First-principles data

ZnO (P63mc) with Ge on 6.25% of the Zn sites (2.6×10²¹ cm⁻³), periodic array of neutral dopants, at the undoped r2SCAN lattice, no spin-orbit coupling / LAK on r2SCAN geometries (remark: not checked against measurements) / VBM shift upon doping, with host-core alignment 0.153 eV / VBM spectral weight 63 % / Ge-projected weight of the valence-band edge 0.0 %
a-InGaZnO4 cooled at a rate of 3 × 10¹² K/s, Zn atom (bonded to 5 O; 3.04 Å from the defect) at interstitial H (charge -1; as a hydroxyl; nearest metals Zn at 2.3 Å, Zn at 2.5 Å, In at 2.6 Å, In at 2.6 Å and Ga at 3.0 Å) / HSE06 on r2SCAN geometries (remark: such values missed their lab check; a learned potential made the glass; it may ionize in a larger cell; metals trap two of the electrons, and in HSE06 such forms are almost never as stable as charge +1) / C_Q(⁶⁷Zn) -15.8 MHz
aqueous Si-O scission with HF2⁻ as the etching species (Si(OH)F2-OSiH3 cluster for SiO2), 6 further explicit waters, etchant at 1 mol/L, associative path / ωB97M-V/C-PCM//B3LYP-D4 (remark: this method missed its lab check) / Gibbs energy of activation at 25 °C taken as the largest increase from the reactants or any preceding minimum on or off the reaction path 35.5 kJ mol⁻¹ / base-10 logarithm of the per-bond Eyring rate in s⁻¹ at 25 °C and an etchant concentration of 1 mol L⁻¹ 6.6
otherwise clean Si(001)-2×1, strained by −1.5% in its plane, reaction SiH2Cl* → SiH2* + Cl* (decomposition of an adsorbed fragment; the group's Cl moves to a surface Si atom that is three or more bonds from its site, and its Si atom bonds to a surface Si atom that is two bonds from its site) at the two atoms of one dimer (Si-SiH2Cl and Si-Cl), 2.29 nm² cell / r2SCAN+rVV10 (remark: not checked against measurements; a state with two lone dangling bonds may have a lower, spin-polarized form) / net energy change on reaction, ΔE -0.65 eV
ferroelectric orthorhombic ZrO2, F_O defect, on the 4a site with 3 Zr + 1 O neighbours at a mean 2.23 Å / DD-RSH-CAM (remark: this method missed its lab check on levels) / spectral width of the emission at T = 300 K (h⁺ capture, initial q = 0) 0.68 eV
Ga5Pd13 (No. 12), r2SCAN structure, axes b < c < a / r2SCAN with spin–orbit coupling + Boltzmann transport with a constant mean free path (remark: not checked against measurements) / orbital MR (B ⊥ I, Bλ = 100 T nm, three-axis average) 3.7 % / orbital MR (B ⊥ I, Bλ = 1000 T nm, three-axis average) 80 % / longitudinal orbital MR (three-axis average, field × mean free path = 100 T nm) 1.8 % / longitudinal orbital MR (three-axis average, field × mean free path = 1000 T nm) 31 %
Si36O75H6 model of amorphous SiO2 with a 1:6 OH-to-Si ratio, reaction Si-OH + NH3 → Si-NH2 + H2O of one molecule with one Si-OH bond, at one 1.61 Å bond picked as typical, with the attacked Si bonded to 4 O, and the leaving O to 1 H and 1 Si at an angle of 119° to the bond / rev-vdW-DF2 on r2SCAN+rVV10 geometries (remark: barely checked against measurements; the glass is a bond-switching model; probably about 0.2 eV too low, to judge by coupled cluster on molecules) / energy of the transition state with respect to the separated reactants (free molecule and glass) 1.18 eV / reaction barrier measured from the molecule's most stable state beside the bond 1.66 eV
amorphous ternary oxide containing indium and gallium in a mole ratio of 1 to 1, O atom (bonded to 1 In and 2 Ga; 3.42 Å from the defect) at an O vacancy (charge +2; the missing O was bonded to 3 In and 1 Ga; nearest metals Ga at 2.0 Å, In at 2.3 Å, In at 2.5 Å, In at 2.7 Å and In at 3.3 Å) / DFT-r2SCAN (remark: such values missed their lab check; a learned potential made the glass) / ¹⁷O quadrupole coupling C_Q (eQV_zz/h) 5.35 MHz / electric field gradient asymmetry parameter 0.77
surface reaction NH3(ads) + Cl(ads) → NH2(ads) + HCl(ads) on Ir(111) / RPBE//rev-vdW-DF2 (remark: not checked against measurements) / energy change of the surface reaction, each species adsorbed on its own 1.40 eV
interface-adjacent O vacancy in the Al2O3/4H-SiC(0001) heterostructure, 1.8 Å into the amorphous Al2O3 from interface 2, the C face, (000-1), of 4H-SiC against Al2O3, at a site bonded to 3 Al, Fermi level at the VBM of 4H-SiC, against O2 molecules / DFT-HSE06 (remark: one site in one model; includes a wider rearrangement of the stack; not converged with the cell's size; a lower structure may be missing; not checked against measurements) / E^f (q = +2) 3.97 eV
Ni (No. 225), Cd impurity on the (111) surface, unreconstructed, with the A step (close-packed, with a square microfacet), on the vicinal (557) surface with terraces 12.0 Å wide, one Cd per 7.3 Å of step, with Cd in place of a top-layer Ni atom at the step's foot / DFT-PBEsol / magnetic moment on the Cd atom 0.0 μ_B
amorphous InGaZnO_x (In/Ga/Zn molar ratio 1/1/2), Zn atom (bonded to 4 O; 2.83 Å from the defect) at an O vacancy holding one H (charge +1; as H on metal; the missing O was bonded to 1 In and 2 Zn; nearest metals Zn at 1.8 Å, In at 2.0 Å, Zn at 2.8 Å, Zn at 2.9 Å and Zn at 3.0 Å) / DFT-r2SCAN (remark: such values missed their lab check; a learned potential made the glass; the sign means little, as η is near 1) / C_Q(⁶⁷Zn) -33.5 MHz / electric field gradient asymmetry parameter 0.96
*Al(CH3)ClF → *Al(CH3)F + *Cl on the Al/Rh-terminated RhAl(110) facet / harmonic transition-state theory on r2SCAN+rVV10//rev-vdW-DF2 (remark: the same calculation in rev-vdW-DF2 missed its lab check on barriers) / log10 of the forward rate coefficient in s⁻¹ at 200 °C 10.9 / log10 of the forward rate coefficient in s⁻¹ at 300 °C 11.2 / log10 of the forward rate coefficient in s⁻¹ at 400 °C 11.4 / log10 of the site-normalized backward rate constant in s⁻¹ at unit coverages, 300 °C 10.1 / log10 γ at 300 °C, γ = reaction probability per gas-surface collision 0.0
α-AlF3(01-12) at its fivefold site, reaction Al* + 3 F* + 2 HCl(g) → Al vacancy + AlFCl2(g) + 2 HF(g) at a top Al atom (originally bonded to 5 F), 1.92 nm² cell / RPBE//r2SCAN+rVV10 (remark: r2SCAN+rVV10 missed its lab check on which materials etch) / overall reaction energy per removed atom 3.64 eV
one Ir atom on freestanding single-layer h-BN with an isolated N monovacancy / r2SCAN+rVV10 (remark: this method missed its lab check) / binding energy at the most stable site, relative to the free atom (positive = bound) 8.84 eV / transition-state energy relative to the isolated atom, for passage through the sheet -4.71 eV / ΔE at the most stable site vs. bulk Ir -1.25 eV / relative energy of the pass-through transition state (zero: Ir atom in its bulk) 2.87 eV / energy of the lowest-energy site referenced to the adatom on the pristine sheet -7.77 eV / energy difference between the penetration transition state and an adatom on the pristine sheet, positive if the transition state is higher -3.65 eV
amorphous InGaZnO_x (In/Ga/Zn molar ratio 4/2/3), O atom (bonded to 3 In and 1 Zn at 1.91 to 2.25 Å), defect-free, quenched sample 1 / DFT-r2SCAN (remark: such values missed their lab check; a learned potential made the glass) / ¹⁷O quadrupole coupling C_Q (eQV_zz/h) -2.53 MHz / electric field gradient asymmetry parameter 0.41
layered hexagonal (held flat) GaN with Sc on 8.33% of the cation sites, clamped to the wurtzite phase's (0001) plane at 0% biaxial strain, one quasi-random Ga44Sc4N48 cell / r2SCAN+rVV10 / volume per cation 22.32 Å3 / ratio of lattice constants c/a 1.565 / (σxx + σyy)/2 with z along the plane normal, tensile positive -19.3 GPa
CH2CH* dissociation into CH2* and CH* on Ru(10-15) / rev-vdW-DF2 (remark: this method missed its lab check) / activation barrier relative to the adsorbed reactant 1.04 eV
ReAl6 (No. 63) / RPBE + Boltzmann transport (remark: the same calculation in r2SCAN missed its lab check) / phonon-limited electrical resistivity along a at 373 K 122 uOhm cm / electron-phonon resistivity at 373 K along [010] 55.5 uOhm cm / electrical resistivity due to phonon scattering at 373 K, current along c 58.9 uOhm cm / orientationally averaged phonon-limited resistivity at 373 K 69.4 uOhm cm
gaseous WCl(OH), name: chloro(hydroxo)tungsten / ωB97X-D3(BJ) (remark: a ground state's spin is unsure) / zero-point energy 0.389 eV / lowest harmonic frequency 46 cm-1 / max. harmonic vib. freq. 3965 cm-1
cleavage of the Si–O bond in the Al silicate model cluster Si(OH)3-OAl(OH)2(H2O) by aqueous OH⁻, 3 further explicit waters, etchant at 1 mol/L, associative path / ωB97M-V/SMD//B3LYP-D4 (remark: this method missed its lab check; includes the metal's uptake of water; the metal may hold too few waters; forms with a further bridge, which can be much lower, were left out) / ΔG of the reactant complex vs. separated reactants (25 °C) -75.2 kJ mol⁻¹ / Gibbs energy change at 25 °C on going from the separated reactants to transition state 1 (Si-O formation accompanied by 2 H transfers) 37.9 kJ mol⁻¹ / G_rel of the intermediate (adduct, 25 °C, separated reactants as reference) -15.1 kJ mol⁻¹ / G_rel(TS2) at 25 °C (Si–O bond rupture, isolated reactants = 0) -14.2 kJ mol⁻¹ / G_rel of the product complex (25 °C, reference: infinitely separated reactants) -51.5 kJ mol⁻¹
Cu2O(100) slab with 5.6 bridge-bonded OH per nm² (native Cu oxide model), bis(cyclopentadienyl)cobalt adsorbed, 1.43 nm² cell / r2SCAN+rVV10 / dipole moment change per cell upon adsorption (positive end outward = positive) 0.21 e Å / ZPVE contribution to the adsorption energy 0.03 eV / harmonic adsorption entropy at 250 °C and 1 bar -170 J/(mol K)
gaseous SnMe(SiH3), name: methyl(silyl)tin / ωB97X-D3(BJ) / zero-point energy 1.614 eV
gas-phase reaction SbH3 → SbH2 + H / a collision-limit estimate on CCSD(T)//PBE0-D3(BJ) (remark: not checked against measurements) / common logarithm of an upper bound on the high-pressure-limit rate constant in s⁻¹ at 200 °C -13.9 / common logarithm of an upper bound on the high-pressure-limit rate constant in s⁻¹ at 300 °C -8.5 / common logarithm of an upper bound on the high-pressure-limit rate constant in s⁻¹ at 400 °C -4.8